First-principles data

Calculations on Ruddlesden-Popper dibarium stannate with r²SCAN yield an rms displacement of O along one axis at 0 K of 6.2 pm, an rms displacement of O along one axis at 300 K of 9.6 pm, an rms displacement of Sn along one axis at 0 K of 2.9 pm, an rms displacement of Sn along one axis at 300 K of 5.8 pm, an rms displacement of Ba along one axis at 0 K of 3.6 pm and an rms displacement of Ba along one axis at 300 K of 8.1 pm.